Formula  Space group  Case  Functional  Computed bandgap energy [eV]
CsBrF6 (cesium hexafluorobromate)  R-3m  (11-20) slab, film thickness 11.5 Å  GGA-PBEsol  3.67